Simulation summary

[r²SCAN ΔSCF on r²SCAN+rVV10 geometries] bare Rh(111) surface, surface Rh atom (bonded to 9 Rh, and to O of the adsorbate; level with the adsorbate-free surface's top heavy atom; one of 3 alike) beside intact adsorbed OH, at a coverage of 1.01/nm²: core-level Rh 3d5/2 binding energy (from the Fermi level, calibrated to one measured line) = 306.91 eV, core-level Rh 3d5/2 binding-energy shift (relative to the substrate's own line) = -0.31 eV, initial-state part of the Rh 3d5/2 shift (relative to the substrate's own line) = -0.34 eV, final-state (screening) part of the Rh 3d5/2 shift (relative to the substrate's own line) = 0.03 eV